[r²SCAN] In3AlO6 in R-3, (21-34) surface: E_vac − E_VBM = 5.56 eV
[r²SCAN+rVV10] half-Heusler LiMgSb in F-43m, (110) surface: E_vac − E_VBM = 5.34 eV